Computed values

## Ti3Ga [Pmmn], (100) surface, 9.2 Å film
HISS results
work function: 4.52 eV

## RhNiAl2 [P4/mmm]
SevenNet-0 (machine-learned potential) results
bulk modulus B_0: 165 GPa

## TaCo3 [I4/mmm]
GGA-PBEsol results
magnetization M: 0.51 μB per atom

## monoclinic ordered CuBS0.5Se1.5 [C2], point defect Ag_{Cu}, substitution level 1/8
PBEsol+D3 results
remark: doubtful: it includes the strain energy of another functional's geometry
ΔE_sub: 0.52 eV

## cubic ZnO2 [Pa-3], point defect As_{O}, substitution level 1/32
GGA-PBEsol results
total magnetization of the cell: 1 μB
maximum atom-resolved spin moment: 0.103 μB

## tetragonal NiCo2W [I4/mmm]
GGA-PBEsol results
lowest ω_opt(Γ) (< 0 if imaginary): 164.5 cm-1

## NbMo2 [I4/mmm]
PET-OMat-S (machine-learned potential) results
G_H: 86.36 GPa
aggregate Young's modulus Y (VRH): 229.8 GPa
elastic constant C11: 387.0 GPa
elastic constant C12: 147.9 GPa
elastic constant C13: 148.4 GPa
elastic constant C33: 368.0 GPa

## triclinic ordered Hf1.5Ti2.5Ru [P1]
r²SCAN results
E_form: -0.31 eV/atom

## monoclinic AuPdCa2 [P21/m]
SevenNet-0 (machine-learned potential) results
remark: without LO-TO splitting
top zone-centre optical mode: 169 cm-1

## orthorhombic GaZnSr [Imm2], point defect V_{Sr}^0 (16-fold site), cell size N_atoms = 24
r²SCAN results
density of electronic states g(E) within roughly 0.4 eV on either side of the Fermi level: 0.379 states/eV per atom

## cubic AgAuMg2 [Fm-3m], point defect Li_{Mg}, substitution level 1/16
r²SCAN results
ΔE_sub: 0.08 eV

## monoclinic ordered Cd0.75Zn0.25Se0.25Te0.75 [Pm], point defect V_{Cd}^0 (next to 1 Se and 3 Te), 32-atom cell, chemical potentials of the pure elements
GGA-PBEsol results
defect formation energy: 2.43 eV

## rhombohedral CrSb3S8 [R-3m]
DFT-LDA results
magnetization M: 0.13 μB per atom

## ZrCoGe [Pnma], (100) surface, 13.0 Å film
HSEsol results
density of electronic states g(E) within roughly 0.2 eV on either side of the Fermi level: 0.470 states/eV per atom

## orthorhombic Cu4Au5Pd [Cmmm]
HSE results
density of electronic states g(E) within roughly 0.4 eV on either side of the Fermi level: 0.209 states/eV per atom
enthalpy of mixing ΔH_mix from the I4/mmm end members Au3Cu2 and Pd3Cu2: -34.73 meV/atom

## monoclinic ordered Cd0.8Zn0.2S0.2Te0.5Se0.3 [C2]
Stillinger-Weber (force field) results
mean atomic volume: 29.0 Å³ per atom

## rhombohedral ordered Ga0.8Al0.2As0.8Sb0.2 [R3m], point defect V_{As}^0 (site 2 of 4), cell size N_atoms = 30
SOGGA results
computed energy gap between occupied and unoccupied states: 0.000 eV

## monoclinic NiCuO2 [C2/m], (100) face, t_film = 12.1 Å
GGA-PBEsol results
density of electronic states g(E) within roughly 0.2 eV on either side of the Fermi level: 0.329 states/eV per atom
spin polarization around the Fermi energy: 62.16 %
maximum atom-resolved spin moment: 1.161 μB

## trigonal Zn2RuZr3 [P-3m1], (10-10) face, t_film = 8.0 Å
r²SCAN results
surface energy γ: 1.77 J/m2

## rhombohedral Ti3Sc5N8 [R-3m], point defect Ti_{Sc}^0 (site 3 of 3), cell size N_atoms = 32
r²SCAN results
avg. 1NN radial relaxation around the defect (+ outward, − inward): -0.051 Å
largest displacement of a host atom: 0.052 Å

## trigonal Sn8InCuAu6 [P-3m1], point defect Al_{Sn} (site 2 of 4), substitution level 1/24
r²SCAN results
ΔE_sub: -0.18 eV

## tetragonal Ni2Fe [I4/mmm], (110) face, t_film = 8.7 Å
GGA-PBEsol results
work function: 4.80 eV

## BaAu3Tl3 [Pmmn]
SevenNet-l3i5 (machine-learned potential) results
bulk modulus B_0: 33 GPa

## cubic Zn2PtCo [Fm-3m], (110) face, t_film = 6.2 Å
PBEsol+DMFT results
computed electronic band gap: 0.00 eV